Simulation summary

wurtzite GaN (space group P63mc), Mg on Ga's site next to Mn on Ga's site, charge -1, spin 2, about Cs symmetry, nucleus: Ga with 4 N at 1.92 to 1.95 Å, 3.21 Å from the atom with the most spin, mean of 2 alike
functional: DD-PBE0 on HSE06 geometries
C<sub>Q</sub>(⁶⁹Ga): -4.18 MHz
integrated spin magnetization in the atom's Voronoi volume: 0.012 electrons

β-Ga<sub>2</sub>O<sub>3</sub>, V<sub>Ga</sub>-In<sub>Ga</sub> pair, charge -2, spin 1/2, on the Ga site with 4 O at a mean 1.84 Å and the Ga site with 6 O at a mean 2.00 Å, about Cs symmetry, nucleus: Ga with 6 O at 1.91 to 2.11 Å, 1.97 Å from the atom with the most spin, mean of 2 alike
functional: PBEsol on HSE06 geometries
C<sub>Q</sub>(⁶⁹Ga): 11.6 MHz
integrated spin magnetization in the atom's Voronoi volume: -0.006 electrons